Calculations on Cu1 Sb3 Sn2 (Cc) with r²SCAN+rVV10 yield a surface energy of the lowest termination of the easiest face of 0.52 J/m².

With r2SCAN, we obtain for Hf3 In1 N2 (P63/mmc) a surface energy of the lowest termination of the easiest face of 1.67 J/m² and a work function of the lowest termination of the easiest face of 3.42 eV.

With r2SCAN, we obtain for ZrTiMo (Imma) a surface energy of the lowest termination of the easiest face of 1.75 J/m² and a work function of the lowest termination of the easiest face of 3.53 eV.

With r2SCAN, we obtain for Gd1 In2 Pt1 (Cmcm) a surface energy of the lowest termination of the easiest face of 0.89 J/m² and a work function of the lowest termination of the easiest face of 4.04 eV.

Calculations on ScZnIn (P63mc) with r2SCAN yield a surface energy of the lowest termination of the easiest face of 1.02 J/m² and a work function of the lowest termination of the easiest face of 4.38 eV.

Calculations on Zr2N (P42/mnm) with r2SCAN yield a surface energy of the lowest termination of the easiest face of 1.93 J/m².

Calculations on Te2 Y3 (R-3m) with r2SCAN yield a surface energy of the lowest termination of the easiest face of 0.46 J/m² and a work function of the lowest termination of the easiest face of 3.21 eV.